Computed values

r2SCAN+rVV10 run on one He atom on free-standing graphene with a six-atom hole (one ring) whose 6 rim atoms each carry one H, saddle-point configuration for penetration finished: distortion energy of the sheet = 0.05 eV, net spin magnetisation = 0.00 μ_B
r2SCAN+rVV10 run on isolated Ru atom on substrate-free single-layer h-BN with a 21.8° misorientation tilt boundary of pentagons and heptagons having homonuclear N-N bonds, at the highest point of the minimum-energy path through the sheet (remark: the highest hop lies on one face, not in the crossing) finished: E_def of the sheet = 1.76 eV
r2SCAN+rVV10 run on one zinc atom on an unsupported GaSe monolayer with one selenium vacancy on the upper side, at the highest point of the minimum-energy path through the sheet finished: E_def of the sheet = 1.85 eV
r2SCAN+rVV10 run on one Cr atom on free-standing pristine monolayer h-BN, at 4% biaxial tension, at the highest point of the minimum-energy path through the sheet finished: E_def of the sheet = 10.92 eV
r2SCAN+rVV10 run on one tantalum atom on an unsupported InSe monolayer with one selenium vacancy on the upper side, at the highest point of the minimum-energy path through the sheet finished: E_def of the sheet = 3.18 eV
r2SCAN+rVV10 run on single Re atom on freestanding monolayer h-BN with one N vacancy, at the highest point of the minimum-energy path through the sheet finished: E_def of the sheet = 5.67 eV
r2SCAN+rVV10 run on single Pd atom on freestanding monolayer h-BN with a divacancy, at the highest point of the minimum-energy path through the sheet finished: E_def of the sheet = 1.10 eV
r2SCAN+rVV10 run on single Bi atom on freestanding 1H-MoSe₂ monolayer with one Se vacancy in the top Se layer, at the highest point of the minimum-energy path through the sheet (remark: the saddle is unconfirmed) finished: E_def of the sheet = 6.26 eV
r2SCAN+rVV10 run on single Ga adatom on a free-standing pristine GaS monolayer, at the highest point of the minimum-energy path through the sheet finished: E_def of the sheet = 2.94 eV
r2SCAN+rVV10 run on single Ta atom on free-standing ML 1H-MoSe₂ with one empty Se column, at the highest point of the minimum-energy path through the sheet finished: E_def of the sheet = 5.78 eV
r2SCAN+rVV10 run on single Sc atom on freestanding monolayer h-BN with one N vacancy, at the highest point of the minimum-energy path through the sheet finished: E_def of the sheet = 6.60 eV
rev-vdW-DF2 run on single platinum adatom on suspended monolayer TaS₂ (1H polytype) without defects, at the highest point of the minimum-energy path through the sheet finished: E_def of the sheet = 5.00 eV